First-principles data

[PBE] Zr₃N₂ in C2/m: calculated band gap = 0.00 eV